First-principles data

Al(NH3)PO4 in No. 143 | r²SCAN+D4 | net moment: 0.00 μB per atom
Cu12Cd6Sn5MoTe17Se6Br in No. 1 | r²SCAN+rVV10 (remark: the magnetic order is undecided) | net moment: 0.06 μB per atom
RhPd4HgCd4 in No. 160 | HSE06+D3 | net moment: 0.00 μB per atom
ZrMo3Te6I2 in Cmcm | r²SCAN+rVV10 | net moment: 0.00 μB per atom
Ti2IrBe in No. 216 | r2SCAN | net moment: 0.25 μB per atom
GaAlS3 in No. 164 | r²SCAN+rVV10 | net moment: 0.00 μB per atom
Mn3Fe7Ge6 in No. 189 | r2SCAN | net moment: 1.66 μB per atom
KIr2O4 in No. 59 | r2SCAN (remark: the magnetic order is undecided) | net moment: 0.08 μB per atom
TiC53 in No. 216 | HSE06 | net moment: 0.00 μB per atom
Zr2Nb3AlGeSi2 in P41 | r2SCAN | net moment: 0.00 μB per atom
SrCa3P2I2 in R-3m | r2SCAN | net moment: 0.00 μB per atom
LaZnAsO in No. 166 | r²SCAN+rVV10 | net moment: 0.00 μB per atom
Cd15PbGe8Si8P32 in No. 3 | r²SCANh | net moment: 0.00 μB per atom
LaVO3 in Pnma | r2SCAN | net moment: 0.00 μB per atom
Sn6Ge16IrSbO48 in No. 1 | r²SCANh | net moment: 0.00 μB per atom
CsCu6O8 in No. 47 | r2SCAN (remark: the magnetic order is undecided) | net moment: 0.00 μB per atom
W8Al in No. 139 | r2SCAN | net moment: 0.00 μB per atom
Zn15PdTe15 in Pmn21 | r2SCAN | net moment: 0.00 μB per atom
BaHgTe in No. 129 | r²SCAN+rVV10 | net moment: 0.00 μB per atom
TlAuSe in No. 63 | r2SCAN | net moment: 0.00 μB per atom
ordered CaSe0.5S0.5 in No. 166 | r²SCAN+rVV10 | net moment: 0.00 μB per atom
Ir7Zn4As6 in No. 229 | r2SCAN | net moment: 0.00 μB per atom
KLa4P3Te2 in No. 166 | HSE06 | net moment: 0.00 μB per atom
ErHfN2 in No. 166 | r2SCAN (remark: 4f moments left out) | net moment: 0.00 μB per atom